- NbSe2 (Cm), As substituting for Se (site 2 of 2), 1 in 24: HSE06+D3(BJ) (remark: doubtful: the cells may differ in a second way, such as a distortion that only some of them made, so their differences needn't come from the stated change) density of states within about 0.4 eV of the Fermi level 0.409 states/eV per atom
- NbV2Al (Fm-3m, cubic), titanium on the niobium site (Ti_Nb), 1 out of 8: PBEsol (remark: doubtful) net spin moment of the cell 0.000 μB, largest spin moment on one atom 1.477 μB
- Cu2BiO4 (C2/c, monoclinic): r2SCAN lattice constant a 8.171 Å, lattice constant b 9.696 Å, lattice constant c 5.778 Å
- Sc3Ru2Al (P4/mmm), (110) surface, 6.9 Å film: r2SCAN+SOC surface energy 1.90 J/m²
- BeTl2GeTe4 (I-42m, tetragonal), (001) surface, 9.8 Å thick: HSE06 computed band gap 0.70 eV
- GdIr2 (Fd-3m, cubic): PBEsol density of states within about 0.4 eV of the Fermi level 0.782 states/eV per atom, spin polarisation near the Fermi level 1.53 %, largest spin moment on one atom 7.018 μB
- BaLaCuS3 (Pnma, orthorhombic), lead on the copper site (PbCu), 1 out of 8: r2SCAN+SOC (remark: doubtful: it includes the strain energy of another functional's geometry) substitution energy 3.06 eV
- HfZrTi4N6 (P3m1, trigonal), neutral native nitrogen interstitial (N_i), relative to the pure elements, supercell of 48 atoms: r2SCAN+SOC (remark: doubtful: it includes the strain energy of another functional's geometry) formation energy 4.07 eV